{"formula": "ordered Sc0.5Al0.5N", "sg": "Pmc21", "case": "T/K = 600", "xc": "r2SCAN meta-GGA", "κ_lat (a axis) [W/m·K]": 28, "lattice contribution to the b-axis thermal conductivity [W/m·K]": 18, "lattice thermal conductivity along [001] [W/m·K]": 26}
{"formula": "Bi2 F1 O4 Y1", "sg": "P4/mmm", "case": "conduction electrons", "xc": "r2SCAN + spin-orbit coupling", "S at carrier concentration 1e+18 cm⁻³ and T = 300 K [μV K⁻¹]": -343, "S at carrier concentration 1e+19 cm⁻³ and T = 300 K [μV K⁻¹]": -160, "S at carrier concentration 1e+20 cm⁻³ and T = 300 K [μV K⁻¹]": -45}
{"formula": "In3Te2Se", "sg": "I4/mmm", "xc": "r2SCAN+rVV10", "minimum In–Se interatomic distance [Å]": 2.88, "minimum In–Te interatomic distance [Å]": 3.04}
{"formula": "Bi1 Ca2 O1 Sb1 Sr2", "sg": "I4mm", "xc": "HSE06 + spin-orbit coupling", "intrinsic Seebeck coefficient at 600 K [μV K⁻¹]": -107, "intrinsic Seebeck coefficient at 900 K [μV K⁻¹]": -81}
{"formula": "B2 ScIr", "sg": "Pm-3m", "xc": "r2SCAN meta-GGA", "scattering efficiency of the strongest Raman-active phonon [×10⁻⁹ per cm per sr]": 0, "differential Raman cross section per unit volume summed over all lines [×10⁻⁹ per cm per sr]": 0}
{"formula": "Ge1 Na2 S3", "sg": "P21/c", "xc": "r2SCAN meta-GGA", "constant-volume specific heat capacity at 298 K [J g⁻¹ K⁻¹]": 0.636}
{"formula": "B1 Cu1 O2", "sg": "I-42d", "xc": "r2SCAN meta-GGA", "largest thickness-shear coupling k² [%]": 1.4, "highest e_31,f under substrate clamping [C m⁻²]": 0.61, "maximum energy harvesting figure of merit [GPa]": 3.8}
{"formula": "Ge1 Te6 Ti1", "sg": "C2/m", "xc": "r2SCAN+rVV10", "square root of the a-axis mean-square displacement of Ti at 298 K [Å]": 0.106, "rms displacement of Ti along the b axis at 298 K [Å]": 0.090, "Ti c-axis RMS displacement at 298 K [Å]": 0.100, "square root of the a-axis mean-square displacement of Ge at 298 K [Å]": 0.130, "rms displacement of Ge along the b axis at 298 K [Å]": 0.105, "Ge c-axis RMS displacement at 298 K [Å]": 0.104}
{"formula": "As2 O8 Pd3", "sg": "P-1", "case": "T/K = 600", "xc": "r2SCAN meta-GGA", "median speed of the phonons responsible for heat conduction along the easiest heat-flow direction [km s⁻¹]": 2.5, "median phonon lifetime (heat-carrying modes, κ_max direction) [ps]": 9.3}
{"formula": "δ′-Ti2N", "xc": "r2SCAN meta-GGA", "vibrational contribution to the free energy at 50 K [meV atom⁻¹]": 67, "vibrational contribution to the free energy at 100 K [meV atom⁻¹]": 66, "vibrational contribution to the free energy at 200 K [meV atom⁻¹]": 59, "vibrational contribution to the free energy at 298 K [meV atom⁻¹]": 44, "vibrational contribution to the free energy at 600 K [meV atom⁻¹]": -37, "vibrational contribution to the free energy at 1000 K [meV atom⁻¹]": -200}
{"formula": "cubic Zr3N4", "xc": "HSE06 + spin-orbit coupling", "σ/τ (undoped, 900 K) [×10¹⁸ per Ω m s]": 0.00061}
{"formula": "orthorhombic CuGeO3", "sg": "Pmma", "case": "T/K = 600", "xc": "r2SCAN+rVV10", "median MFP of heat-carrying phonons [nm]": 7.1, "κ-weighted median phonon speed [km s⁻¹]": 2.8, "thermal-conductivity-weighted median phonon lifetime [ps]": 2.0}
{"formula": "Mo1 Se2 Te4 W2", "sg": "P3m1", "xc": "r2SCAN+rVV10 and r2SCAN", "ν of the strongest IR band [cm^-1]": 242, "intensity of the strongest infrared line [km/mol]": 287, "sum of IR intensities [km/mol]": 452, "highest longitudinal-optic (LO) polar mode frequency [cm^-1]": 296}
{"formula": "1T-NiTe2", "xc": "PBEsol + spin-orbit coupling", "electron-phonon coupling parameter λ_ep": 0.41, "percentage of the electron-phonon coupling constant λ from the three lowest branches [%]": 52, "critical temperature for superconductivity [K]": 0.26, "anisotropic superconducting transition temperature [K]": 0.35, "superconducting transition temperature from the McMillan formula [K]": 0.30, "superconducting transition temperature from the Allen–Dynes formula [K]": 0.30}
{"formula": "K1 N7 P4", "sg": "Pnma", "xc": "r2SCAN meta-GGA", "remark": "without LO-TO splitting", "highest phonon wavenumber at q = 0 (without LO–TO splitting) [cm^-1]": 1349}
{"formula": "Ga4 O7 Sn1", "sg": "Pmn21", "case": "T/K = 300", "xc": "r2SCAN meta-GGA", "cutoff frequency for 50% of the phonon heat transport in 100 nm grains [cm^-1]": 51, "cutoff frequency for 90% of the phonon heat transport in 100 nm grains [cm^-1]": 232}
{"formula": "paramelaconite (Cu4O3)", "xc": "PBEsol+U", "static dielectric constant ε_0": 8.6}
{"formula": "B3 Ga2 Li2 O9 Rb1", "sg": "P2/c", "xc": "r2SCAN meta-GGA", "remark": "without LO-TO splitting", "highest phonon wavenumber at q = 0 (without LO–TO splitting) [cm^-1]": 1404}
{"formula": "4H-PbI2", "sg": "P63mc", "xc": "r2SCAN and r2SCAN+rVV10", "remark": "signs depend on the cell's orientation", "electro-optical coefficient r51 [pm/V]": 0.63, "electro-optical coefficient r33 [pm/V]": 0.53, "electro-optical coefficient r13 [pm/V]": 0.19}
{"formula": "Au3 Hf1", "sg": "Pmmn", "xc": "r2SCAN meta-GGA", "one-dimensional rms displacement of Hf atoms at 298 K [Å]": 0.076, "one-dimensional rms displacement of Au atoms at 298 K [Å]": 0.083}
{"formula": "N1 S3 Tb3", "sg": "Pnma", "case": "T/K = 600", "xc": "r2SCAN meta-GGA", "lattice thermal conductivity (k_L) [W/m·K]": 1.4, "κ_L (isotopically pure) [W/m·K]": 1.4, "lattice thermal conductivity at a grain size of 100 nm [W/m·K]": 1.2, "phononic thermal diffusivity [mm²/s]": 0.73, "C_V [MJ/(m³ K)]": 1.89, "heat-capacity-weighted phonon–phonon linewidth in per cent of frequency": 3.9}
{"formula": "Mg2TeSe", "sg": "P3m1", "xc": "r2SCAN+rVV10 and r2SCAN", "average LO phonon energy [meV]": 39}
{"formula": "Ba3 Fe1 Ge5 O14", "sg": "C2", "xc": "r2SCAN+U", "remark": "has imaginary modes", "most imaginary phonon frequency [cm^-1]": -115, "maximum phonon wavenumber [cm^-1]": 878, "zone-center wavenumber ν_LO of the highest longitudinal mode [cm^-1]": 871}
{"formula": "La2 O7 Sc1 Ta1", "sg": "Imma", "case": "p-type carriers", "xc": "r2SCAN + spin-orbit coupling", "largest ratio of power factor to scattering time at room temperature [×10¹⁰ W/(m K² s)]": 12, "largest ratio of power factor to scattering time at 600 K [×10¹⁰ W/(m K² s)]": 21, "largest ratio of power factor to scattering time at 900 K [×10¹⁰ W/(m K² s)]": 24}